When the (10-10)-plane 180° domain wall of wz-BN ((10-10) inversion domain boundary, IDB* structure, εxx = εyy = -4% with z ∥ c) is calculated with DFT-PBEsol (remark: not checked against measurements; the path didn't fully converge), the domain-wall sideways-motion barrier per unit area (entire wall advancing one step) is 1775.9 mJ/m².